First-principles data

low-density a-InGaZnO4 (ρ = 4.75 g/cm³), O atom (of a hydroxyl; neighbours In at 2.24 Å (which has 6 O), In at 2.25 Å (6 O), In at 2.26 Å (5 O); H at 0.976 Å; 0.98 Å from the defect) at interstitial H (charge -1; as a hydroxyl; nearest metals In at 2.7 Å, In at 2.8 Å, In at 2.8 Å, Ga at 2.8 Å and Ga at 2.9 Å)
functional: r2SCAN ΔSCF
remark: a learned potential made the glass; it may ionize in a larger cell; metals trap two of the electrons, and in HSE06 such forms are almost never as stable as charge +1; includes a lasting rearrangement of the glass; without the cell's charged background, about 0.2 eV higher per unit of positive charge
core-level O 1s binding-energy shift (relative to its element's mean in the defect-free film): 1.73 eV

dissociative attachment process e + GeH2(CF3) → H⁻ + GeH(CF3) in the gas phase
functional: r2SCAN-D4//ωB97X-D3(BJ)
remark: not checked against measurements
thermochemical threshold energy at 0 K: 1.79 eV

amorphous In-Ga-Zn-O (In:Ga:Zn = 3:1:2), O atom (bonded to 3 In and 1 Zn at 2.13 to 2.20 Å), pristine, quenched model 7
functional: HSE06 on r2SCAN geometries
remark: such values missed their lab check; a learned potential made the glass; the sign means little, as η is near 1
quadrupole coupling C_Q of ¹⁷O: 1.43 MHz

coherent epitaxial Mo film on Fe(100)
functional: rev-vdW-DF2
remark: the same calculation in r2SCAN+rVV10 missed its lab check on wetting; a layer relaxed to another structure in this method
energy per atom to add monolayer 2 from the unstrained bulk metal: 0.37 eV
energy per atom to add monolayer 3 from the unstrained bulk metal: 0.40 eV

hexagonal wurtzite Al0.67Sc0.33N(0001) slab between the Ta-terminated (111) surfaces of two TaN electrodes shorted together, monodomain ordered-alloy ferroelectric (zigzag minority-cation chains) 8 cation layers thick, B1 TaN constrained to its in-plane lattice, abrupt interfaces
functional: TASK on r2SCAN+rVV10 geometries
remark: the same calculation in r2SCAN+rVV10 missed its lab check; the electrode is strained by up to 5.4%; a band edge is near the Fermi level in r2SCAN+rVV10, so carriers may spill into the film; includes any change in the interface's bonding
change in the electron barrier on polarization switching (pointing away from the electrode minus toward it): 0.76 eV

indium zinc oxide (amorphous, 1 In per 3 Zn), Zn atom (neighbours O at 1.88, 1.99, 2.03 and 2.08 Å; nearest metal Zn at 2.94 Å; 3.68 Å from the defect) at an O vacancy (charge +2; the missing O was bonded to 4 In; nearest metals In at 2.2 Å, In at 2.5 Å, In at 2.6 Å, In at 2.6 Å and Zn at 2.9 Å)
functional: HSE06 on r2SCAN geometries
remark: such values missed their lab check; a learned potential made the glass
quadrupole coupling C_Q of ⁶⁷Zn: -24.1 MHz
field-gradient asymmetry η: 0.24

rutile TiO2 (P42/mnm), vacancy of Ti, charge -1, spin 1/2, about C1 symmetry, nucleus: O with 3 Ti at 1.89 to 2.03 Å, 2.46 Å from the atom with the most spin
functional: HSE06
remark: this charge is never the stable one; the state is in doubt
principal ¹⁷O hyperfine value (smallest in size): -5.24 MHz
principal ¹⁷O hyperfine value (middle in size): -5.39 MHz
principal ¹⁷O hyperfine value (largest in size): -21.3 MHz
core-polarization part of the isotropic ¹⁷O hyperfine coupling: 4.22 MHz

vacant O site at the 180° domain wall lying in the (100) plane of the polar o-phase (Pca2₁) of Hf0.5Zr0.5O2, with the tetragonal pattern reversed and the polar layers in register, cations ordered in planes that alternate along c, charge 0, defect at (0.25, 0.25, 0.25) of the non-polar parent's cell, 4-fold O site, one defect per 51 Å² of wall, wall moving with oxygen crossing the cation plane
functional: r2SCAN on r2SCAN+rVV10 geometries
remark: not checked against measurements
barrier for the wall to step through the defect (easier direction): 0.045 eV
barrier for the wall to step through the defect (harder direction): 0.188 eV
highest overall climb for the wall to pass the defect (easier direction): 0.209 eV
highest overall climb for the wall to pass the defect (harder direction): 0.231 eV
barrier for the same area of wall without the defect: 0.105 eV

GaF3 (bulk) (R-3c), etch reaction GaF3(s) + C2H6(g) → GaF2(C2H5)(g) + HF(g)
functional: HSE06-D3(BJ)//r2SCAN+rVV10
remark: only r2SCAN+rVV10 has a lab check's verdict
overall reaction energy per atom removed: 3.03 eV

clean (100)-oriented TiN surface, reaction HfCpCl3 → C5H4Cl3Hf* + H* (by C-H scission, with the H going to the surface's N; HfCpCl3 = trichloro(cyclopentadienyl)hafnium), 1.16 nm² of surface per supercell
functional: r2SCAN+rVV10
Bader charge of the reacting Ti atom at the transition state: 1.81 e
Bader charge of the reacting N atom at the transition state: -1.75 e
Bader charge of the reacting C atom at the transition state: -0.56 e
Bader charge of the reacting H atom at the transition state: 0.37 e

gaseous [AlMe2(OiPr)]2, name: isopropoxodimethylaluminium dimer
functional: ωB97M-V//ωB97X-D3(BJ)
C 2p share of the orbital emptied by vertical ionization: 69 %
O 2p share of the orbital emptied by vertical ionization: 14 %
C 2s share of the orbital emptied by vertical ionization: 6 %
H 1s share of the orbital emptied by vertical ionization: 5 %
root-mean-square radius of the orbital emptied by vertical ionization: 2.8 Å

bimolecular surface step from Al(CH3CH(CH2)CH3)2* + TaCl5* to Al(CH3CH(CH2)CH3)2Cl* + TaCl4* on Al3Ta(110) terminated by Al atoms
functional: harmonic transition-state theory on optB88-vdW//rev-vdW-DF2
remark: the same calculation in rev-vdW-DF2 missed its lab check on barriers; a pose with a barely broken bond is lower; the program warned about an electronic state
log10 of the backward rate constant in s⁻¹ (300 °C, per site at unit coverages): 0.4